MgAlTe2I [P3m1] / a calculation of masses (PBEsol's bands fitted to HSE06's, with spin-orbit coupling) / assured DOS mass m<sub>d</sub>* for electrons from HSE06: 0.35 m_e
rhombohedral KSnBr<sub>3</sub> [R3c, no. 161] / r²SCAN+rVV10 / calculated band gap: 2.35 eV
monoclinic KCuP<sub>2</sub>Se<sub>5</sub> [P2<sub>1</sub>/c, no. 14] / r²SCAN+rVV10 / electron DOS mass: 4.15 m_e / smallest principal value of the conduction-band effective mass tensor: 0.95 m_e / electron effective mass in the heaviest direction: 7.58 m_e / vertical energy gap from the conduction band edge to the next band up: 0.18 eV / m*<sub>DOS</sub>,h: 2.61 m_e / effective hole mass m<sub>h</sub>* along the direction of smallest mass: 2.11 m_e
wurtzite BeO [P6<sub>3</sub>mc, no. 186], carriers: holes / a thermal average over PBEsol's bands (fitted to HSE06's, with spin-orbit coupling) / valence-band conductivity effective mass based on HSE06 bands: 1.758 m_e
tetragonal Y<sub>3</sub>Pd<sub>9</sub>B<sub>2</sub> [P4/mmm, no. 123] / r2SCAN / ΔE<sub>f</sub>: -0.73 eV/atom
monoclinic AlB<sub>2</sub>P<sub>3</sub>O<sub>12</sub> [C2, no. 5] / HSE06 / calculated band gap: 8.62 eV
triclinic MnFeO<sub>3</sub> [P-1, no. 2] / r²SCAN+U / volume: 10.2 Å³/atom
Rb2UO2Cl4 [C2/m] / HSE06 / calculated minimum direct band gap: 4.12 eV
Mo2ScNaO8 [P-3m1] / r2SCAN / ε<sub>s</sub>: 9.5
orthorhombic Ti<sub>2</sub>Se<sub>2</sub>S [Immm, no. 71] / r2SCAN (remark: the magnetic order is undecided) / net magnetic moment μ: 0.00 Bohr magnetons per atom
monoclinic AgAuH<sub>2</sub>S<sub>2</sub> [P2/c, no. 13] / r²SCAN, of the electrons alone / optical birefringence: 0.205 / index of refraction: 2.220
tetragonal Bi<sub>2</sub>WO<sub>6</sub> [I-42m, no. 121] / HSE06 / calculated band gap: 4.00 eV
orthorhombic P<sub>2</sub>S [Cmcm, no. 63] / HSE06+D3 / net magnetic moment μ: 0.00 Bohr magnetons per atom
NaInBr3 [R-3] / HSE06 / calculated minimum direct band gap: 2.86 eV
Cd2SiS4 [I-42m] / r²SCAN+rVV10 / net magnetic moment μ: 0.00 Bohr magnetons per atom
D022 HfGa3 [I4/mmm] / linear response in r²SCAN / electron-phonon coupling parameter λ<sub>el</sub>-ph: 0.29
SrSnGe [Cmcm] / r2SCAN / fraction of incident solar radiation absorbed by a flat surface: 44 % / plasmonic quality factor −ε<sub>1</sub>/ε<sub>2</sub> at 532 nm: 0.00 / reflectance at 532 nm: 49 % / light transmittance τ<sub>v</sub> of a layer of thickness 10 nm under daylight illumination: 50 % / reflectance difference between polarizations at 532 nm: 37 points
Sc3PO3 [P63/mmc] / r2SCAN / ΔE<sub>f</sub>: -3.09 eV/atom
BaZrSi3O9 [P-6c2] / HSE06 / calculated minimum direct band gap: 6.64 eV
tetragonal BaSnTeS [P4mm, no. 99] / r²SCAN+rVV10 with independent particles and HSE06's gap, at long wavelengths / Δn(ω→0) in the IPA: 1.813 / index of refraction n(λ → ∞) at the independent-particle level: 3.92
sulvanite-type Cu3TaS4 [P-43m] / PBEsol, at 300 K with vibrations / finite-temperature volume V at 300 K (DFT-PBEsol, vibrations included): 20.31 Å³/atom
NaCuS [P63/mmc] / r2SCAN / volume: 17.7 Å³/atom
monoclinic Ag<sub>2</sub>AuI<sub>3</sub> [C2, no. 5] / HSE06 / calculated band gap: 2.85 eV
Ca3AsBr3 [Pm-3m] / r2SCAN / electronic contribution to the dielectric constant from r2SCAN: 4.64
orthorhombic BiCl<sub>3</sub> [Pnnm, no. 58] / r²SCAN+D4 / electron DOS mass: 2.43 m_e / minimum interband spacing to the next-higher band over near-edge electron states: 0.00 eV / smallest principal value of the conduction-band effective mass tensor: 0.69 m_e / electron effective mass in the heaviest direction: 2.55 m_e / vertical energy gap from the conduction band edge to the next band up: 0.10 eV / m*<sub>DOS</sub>,h: 1.59 m_e
o-MAX ScMo<sub>2</sub>AlC<sub>2</sub> / anisotropic Eliashberg theory in PBEsol / superconducting transition temperature from anisotropic Eliashberg theory: 0.6 K
trigonal InGeTe<sub>3</sub> [P-31m, no. 162] / r²SCAN+rVV10 with independent particles and G0W0's gap / independent-particle electronic dielectric constant: 11.47
tetragonal Tl<sub>3</sub>In<sub>5</sub>Se<sub>8</sub> [P422, no. 89] / r²SCAN+rVV10 / largest principal effective mass of holes: 1.86 m_e / energy separation between the highest and second-highest valence bands at the VBM k-point: 1.20 eV / minimum interband spacing to the next-higher band over near-edge electron states: 1.03 eV / smallest energy separation to the next band among states near the valence band maximum: 1.07 eV / averaged effective mass of the heavier carrier type (electron or hole): 0.47 m_e
Lu3Al2F15 [P2/c] / r2SCAN / clamped-ion dielectric permittivity ε(∞): 1.92 / lowest zone-center optical phonon frequency: 21 1/cm / ω<sub>max</sub>(Γ) with LO–TO splitting: 700 1/cm
NaLiMg2H6 [R3] / at 0 K, PBEsol / max. clamped EO coefficient r<sub>ij</sub>: 1.61 pm/V / maximum clamped electro-optic figure of merit n³r: 12.4 pm/V / max. n³r^S/ε (ε parallel to the field): 0.96 pm/V
rhombohedral Cu<sub>3</sub>TaTeSe<sub>3</sub> [R3m, no. 160] / HSE06 / calculated minimum direct band gap: 2.73 eV
orthorhombic Tb<sub>3</sub>Te<sub>4</sub>Br [Pnma, no. 62] / r²SCAN, at 300 K with vibrations / vibrationally corrected r²SCAN volume at 300 K: 32.27 Å³/atom